Computed values

r2SCAN with a full core hole predicts that an O atom (neighbours Ga at 1.87 Å (which has 4 O), Ga at 1.97 Å (4 O), Zn at 2.05 Å (6 O), Zn at 2.06 Å (4 O)) in a-In–Ga–Zn–O with cation ratio In:Ga:Zn = 2:1:2 (quenched sample no. 3, free of defects, convolved with a 1 eV broadening function, energies calibrated on the observed peak of ZnO) (remark: such values missed their lab check; a learned potential made the glass) has an O K-edge absorption onset at a cross section of 0.25 Mb of 533.27 eV, an O K-edge absorption centroid position in the 528–548 eV window of 538.68 eV, a 1st peak energy in O K-XANES (of 3 peaks) of 535.4 eV, an O K-edge absorption peak energy (2nd of 3 peaks) of 538.8 eV and an energy of the 3rd of 3 absorption maxima at the oxygen K edge of 546.1 eV.
LAK with a full core hole on r2SCAN geometries predicts that an O atom (neighbours Zn at 1.94 Å (which has 3 O), Zn at 1.97 Å (4 O), Zn at 1.99 Å (4 O), Zn at 2.00 Å (4 O); 3.18 Å from the defect) at an O vacancy (charge 0; the missing O was bonded to 1 In, 1 Ga and 2 Zn; nearest metals Ga at 1.8 Å, Zn at 1.9 Å, Zn at 2.4 Å, In at 2.5 Å and In at 3.4 Å) in a-In–Ga–Zn–O with cation ratio In:Ga:Zn = 3:1:2 (convolved with a 1 eV broadening function, energies calibrated on the observed peak of ZnO) (remark: such values missed their lab check; a learned potential made the glass) has an O K-edge absorption onset at a cross section of 0.25 Mb of 531.78 eV, an O K-edge absorption centroid position in the 528–548 eV window of 538.36 eV, a 1st peak energy in O K-XANES (of 2 peaks) of 536.7 eV and an O K-edge absorption peak energy (2nd of 2 peaks) of 541.4 eV.
r2SCAN with a full core hole predicts that an O atom (neighbours Zn at 1.93 Å (which has 4 O), In at 2.04 Å (5 O), In at 2.20 Å (6 O)) in a-In–Ga–Zn–O with cation ratio In:Ga:Zn = 1:2:1 (quenched sample no. 1, free of defects, convolved with a 1 eV broadening function, energies calibrated on the observed peak of ZnO) (remark: such values missed their lab check; a learned potential made the glass) has an O K-edge absorption onset at a cross section of 0.25 Mb of 531.06 eV, an O K-edge absorption centroid position in the 528–548 eV window of 538.20 eV, a 1st peak energy in O K-XANES (of 3 peaks) of 533.7 eV, an O K-edge absorption peak energy (2nd of 3 peaks) of 538.6 eV and an energy of the 3rd of 3 absorption maxima at the oxygen K edge of 541.4 eV.
r2SCAN with half a core hole gives an O atom (neighbours Ga at 1.84 Å (which has 4 O), In at 2.20 Å (6 O), In at 2.32 Å (6 O), In at 2.40 Å (5 O)) in a-In–Ga–Zn–O with cation ratio In:Ga:Zn = 2:2:1 (quenched sample no. 3, free of defects, convolved with a 1 eV broadening function, energies calibrated on the observed peak of ZnO) (remark: such values missed their lab check; a learned potential made the glass) an O K-edge absorption onset at a cross section of 0.25 Mb of 531.62 eV, an O K-edge absorption centroid position in the 528–548 eV window of 538.44 eV, a 1st peak energy in O K-XANES (of 3 peaks) of 533.3 eV, an O K-edge absorption peak energy (2nd of 3 peaks) of 538.2 eV and an energy of the 3rd of 3 absorption maxima at the oxygen K edge of 544.6 eV.
r2SCAN with half a core hole predicts that an O atom (neighbours Zn at 1.92 Å (which has 4 O), In at 2.15 Å (6 O), In at 2.18 Å (6 O), In at 2.26 Å (6 O)) in indium zinc oxide (amorphous, 1 In per 1 Zn) (quenched sample no. 4, free of defects, convolved with a 1 eV broadening function, energies calibrated on the observed peak of ZnO) (remark: such values missed their lab check; a learned potential made the glass) has an O K-edge absorption onset at a cross section of 0.25 Mb of 531.76 eV, an O K-edge absorption centroid position in the 528–548 eV window of 538.75 eV, a 1st peak energy in O K-XANES (of 3 peaks) of 534.4 eV, an O K-edge absorption peak energy (2nd of 3 peaks) of 538.1 eV and an energy of the 3rd of 3 absorption maxima at the oxygen K edge of 541.0 eV.
r2SCAN with half a core hole predicts that an O atom (neighbours Ga at 1.80 Å (which has 4 O), Ga at 1.82 Å (4 O), Ga at 2.34 Å (4 O); 3.01 Å from the defect) at an O vacancy (charge 0; the missing O was bonded to 3 Ga; nearest metals Ga at 1.1 Å, Ga at 1.7 Å, Ga at 2.6 Å, Ga at 3.1 Å and Ga at 3.5 Å) in Ga2O3 in the amorphous state (convolved with a 1 eV broadening function, energies calibrated on the observed peak of ZnO) (remark: such values missed their lab check; a learned potential made the glass) has an O K-edge absorption onset at a cross section of 0.25 Mb of 532.01 eV, an O K-edge absorption centroid position in the 528–548 eV window of 538.92 eV, a 1st peak energy in O K-XANES (of 3 peaks) of 535.6 eV, an O K-edge absorption peak energy (2nd of 3 peaks) of 539.2 eV and an energy of the 3rd of 3 absorption maxima at the oxygen K edge of 544.9 eV.
r2SCAN with half a core hole gives an O atom (neighbours Ga at 1.87 Å (which has 4 O), Ga at 1.91 Å (4 O), Ga at 1.91 Å (4 O)) in a-In–Ga–Zn–O with cation ratio In:Ga:Zn = 1:3:6 (quenched sample no. 3, free of defects, convolved with a 1 eV broadening function, energies calibrated on the observed peak of ZnO) (remark: such values missed their lab check; a learned potential made the glass) an O K-edge absorption onset at a cross section of 0.25 Mb of 533.28 eV, an O K-edge absorption centroid position in the 528–548 eV window of 539.16 eV, a 1st peak energy in O K-XANES (of 3 peaks) of 535.6 eV, an O K-edge absorption peak energy (2nd of 3 peaks) of 537.8 eV and an energy of the 3rd of 3 absorption maxima at the oxygen K edge of 546.6 eV.
r2SCAN with a full core hole predicts that an O atom (neighbours Ga at 1.86 Å (which has 4 O), Ga at 1.88 Å (4 O), In at 2.20 Å (5 O); 2.41 Å from the defect) at an O vacancy (charge +2; the missing O was bonded to 2 Ga and 1 Zn; nearest metals Ga at 1.6 Å, Zn at 1.9 Å, Zn at 2.5 Å, Ga at 2.8 Å and Zn at 3.1 Å) in InGaZnO4 in the amorphous state (convolved with a 1 eV broadening function, energies calibrated on the observed peak of ZnO) (remark: such values missed their lab check; a learned potential made the glass; includes a lasting rearrangement of the glass) has an O K-edge absorption onset at a cross section of 0.25 Mb of 532.10 eV, an O K-edge absorption centroid position in the 528–548 eV window of 538.52 eV, a 1st peak energy in O K-XANES (of 4 peaks) of 534.0 eV, an O K-edge absorption peak energy (2nd of 4 peaks) of 536.7 eV, an energy of the 3rd of 4 absorption maxima at the oxygen K edge of 542.6 eV and an E_peak (O K-edge XAS, peak 4 of 4) of 547.0 eV.
r2SCAN with a full core hole predicts that an O atom (neighbours Zn at 1.87 Å (which has 4 O), Zn at 1.92 Å (4 O), In at 2.12 Å (5 O); 3.22 Å from the defect) at an O vacancy (charge +2; the missing O was bonded to 1 In, 1 Ga and 2 Zn; nearest metals Zn at 2.4 Å, Zn at 2.4 Å, Ga at 2.6 Å, Zn at 3.3 Å and Ga at 3.4 Å) in a-In–Ga–Zn–O with cation ratio In:Ga:Zn = 1:1:2 (convolved with a 1 eV broadening function, energies calibrated on the observed peak of ZnO) (remark: such values missed their lab check; a learned potential made the glass; includes a lasting rearrangement of the glass) has an O K-edge absorption onset at a cross section of 0.25 Mb of 531.17 eV, an O K-edge absorption centroid position in the 528–548 eV window of 538.30 eV, a 1st peak energy in O K-XANES (of 3 peaks) of 534.6 eV, an O K-edge absorption peak energy (2nd of 3 peaks) of 536.1 eV and an energy of the 3rd of 3 absorption maxima at the oxygen K edge of 539.5 eV.
r2SCAN with half a core hole gives an O atom (neighbours Ga at 1.92 Å (which has 5 O), In at 2.08 Å (5 O), In at 2.11 Å (5 O)) in indium gallium oxide (amorphous, 3 In per 1 Ga) (quenched sample no. 1, free of defects, convolved with a 1 eV broadening function, energies calibrated on the observed peak of ZnO) (remark: such values missed their lab check; a learned potential made the glass) an O K-edge absorption onset at a cross section of 0.25 Mb of 531.50 eV, an O K-edge absorption centroid position in the 528–548 eV window of 538.53 eV, a 1st peak energy in O K-XANES (of 4 peaks) of 533.0 eV, an O K-edge absorption peak energy (2nd of 4 peaks) of 534.6 eV, an energy of the 3rd of 4 absorption maxima at the oxygen K edge of 538.4 eV and an E_peak (O K-edge XAS, peak 4 of 4) of 540.3 eV.
r2SCAN with half a core hole predicts that an O atom (neighbours Ga at 1.92 Å (which has 4 O), Ga at 2.09 Å (5 O), In at 2.25 Å (6 O), In at 2.28 Å (6 O)) in indium gallium oxide (amorphous, 1 In per 1 Ga) (quenched sample no. 1, free of defects, convolved with a 1 eV broadening function, energies calibrated on the observed peak of ZnO) (remark: such values missed their lab check; a learned potential made the glass) has an O K-edge absorption onset at a cross section of 0.25 Mb of 532.40 eV, an O K-edge absorption centroid position in the 528–548 eV window of 538.54 eV, a 1st peak energy in O K-XANES (of 3 peaks) of 534.0 eV, an O K-edge absorption peak energy (2nd of 3 peaks) of 537.2 eV and an energy of the 3rd of 3 absorption maxima at the oxygen K edge of 539.0 eV.
LAK with a full core hole on r2SCAN geometries gives an O atom (neighbours Ga at 1.86 Å (which has 4 O), Ga at 1.87 Å (4 O), Zn at 1.89 Å (4 O)) in a-In–Ga–Zn–O with cation ratio In:Ga:Zn = 1:1:4 (quenched sample no. 3, free of defects, convolved with a 1 eV broadening function, energies calibrated on the observed peak of ZnO) (remark: such values missed their lab check; a learned potential made the glass) an O K-edge absorption onset at a cross section of 0.25 Mb of 532.81 eV, an O K-edge absorption centroid position in the 528–548 eV window of 538.69 eV, a 1st peak energy in O K-XANES (of 2 peaks) of 535.5 eV and an O K-edge absorption peak energy (2nd of 2 peaks) of 545.9 eV.
LAK with a full core hole on r2SCAN geometries predicts that an O atom (neighbours Zn at 1.84 Å (which has 3 O), Zn at 2.01 Å (5 O), In at 2.18 Å (6 O), In at 2.22 Å (6 O); 3.13 Å from the defect) at an O vacancy (charge +2; the missing O was bonded to 1 Ga and 2 Zn; nearest metals Zn at 2.4 Å, Zn at 2.5 Å, Ga at 2.7 Å, In at 2.9 Å and Ga at 3.4 Å) in a-In–Ga–Zn–O with cation ratio In:Ga:Zn = 5:1:3 (convolved with a 1 eV broadening function, energies calibrated on the observed peak of ZnO) (remark: such values missed their lab check; a learned potential made the glass) has an O K-edge absorption onset at a cross section of 0.25 Mb of 530.94 eV, an O K-edge absorption centroid position in the 528–548 eV window of 538.48 eV, a 1st peak energy in O K-XANES (of 3 peaks) of 535.1 eV, an O K-edge absorption peak energy (2nd of 3 peaks) of 538.5 eV and an energy of the 3rd of 3 absorption maxima at the oxygen K edge of 540.5 eV.
r2SCAN with a full core hole predicts that an O atom (neighbours In at 2.10 Å (which has 5 O), In at 2.10 Å (5 O), In at 2.10 Å (5 O); 3.16 Å from the defect) at an O vacancy (charge +2; the missing O was bonded to 3 In; nearest metals In at 2.1 Å, In at 2.1 Å, In at 2.3 Å, In at 3.5 Å and In at 3.6 Å) in In2O3 in the amorphous state (convolved with a 1 eV broadening function, energies calibrated on the observed peak of ZnO) (remark: such values missed their lab check; a learned potential made the glass; includes a lasting rearrangement of the glass) has an O K-edge absorption onset at a cross section of 0.25 Mb of 531.27 eV, an O K-edge absorption centroid position in the 528–548 eV window of 538.07 eV, a 1st peak energy in O K-XANES (of 2 peaks) of 532.8 eV and an O K-edge absorption peak energy (2nd of 2 peaks) of 537.0 eV.
r2SCAN with half a core hole predicts that an O atom (neighbours Zn at 2.02 Å (which has 5 O), In at 2.12 Å (5 O), In at 2.19 Å (6 O), In at 2.23 Å (6 O); 2.54 Å from the defect) at an O vacancy (charge 0; the missing O was bonded to 4 In; nearest metals In at 1.7 Å, In at 2.3 Å, In at 2.6 Å, In at 2.7 Å and Ga at 3.4 Å) in a-In–Ga–Zn–O with cation ratio In:Ga:Zn = 10:1:1 (convolved with a 1 eV broadening function, energies calibrated on the observed peak of ZnO) (remark: such values missed their lab check; a learned potential made the glass; it may ionize in a larger cell) has an O K-edge absorption onset at a cross section of 0.25 Mb of 531.05 eV, an O K-edge absorption centroid position in the 528–548 eV window of 538.39 eV, a 1st peak energy in O K-XANES (of 2 peaks) of 534.8 eV and an O K-edge absorption peak energy (2nd of 2 peaks) of 539.8 eV.
LAK with a full core hole on r2SCAN geometries gives an O atom (neighbours Zn at 1.94 Å (which has 4 O), Zn at 1.96 Å (4 O), Zn at 1.99 Å (5 O), Zn at 2.32 Å (5 O)) in indium zinc oxide (amorphous, 1 In per 3 Zn) (quenched sample no. 4, free of defects, convolved with a 1 eV broadening function, energies calibrated on the observed peak of ZnO) (remark: such values missed their lab check; a learned potential made the glass) an O K-edge absorption onset at a cross section of 0.25 Mb of 531.60 eV, an O K-edge absorption centroid position in the 528–548 eV window of 538.49 eV, a 1st peak energy in O K-XANES (of 2 peaks) of 534.0 eV and an O K-edge absorption peak energy (2nd of 2 peaks) of 543.0 eV.
r2SCAN with a full core hole gives an O atom (neighbours Ga at 1.91 Å (which has 3 O), Zn at 1.96 Å (4 O), Zn at 2.02 Å (4 O), Zn at 2.05 Å (4 O); 2.48 Å from the defect) at an O vacancy (charge 0; the missing O was bonded to 1 In, 1 Ga and 2 Zn; nearest metals Ga at 1.5 Å, In at 2.0 Å, Zn at 2.1 Å, Zn at 2.8 Å and Zn at 2.9 Å) in a-In–Ga–Zn–O with cation ratio In:Ga:Zn = 5:1:6 (convolved with a 1 eV broadening function, energies calibrated on the observed peak of ZnO) (remark: such values missed their lab check; a learned potential made the glass) an O K-edge absorption onset at a cross section of 0.25 Mb of 532.59 eV, an O K-edge absorption centroid position in the 528–548 eV window of 538.56 eV, a 1st peak energy in O K-XANES (of 2 peaks) of 536.1 eV and an O K-edge absorption peak energy (2nd of 2 peaks) of 543.6 eV.